| Formula | Space group | Functional | Site moments (Ce) [μB] | Site moments (Np) [μB] |
|---|---|---|---|---|
| K3CeNp2S6 | C2/m | r2SCAN+rVV10 | 1.04 | 3.63 |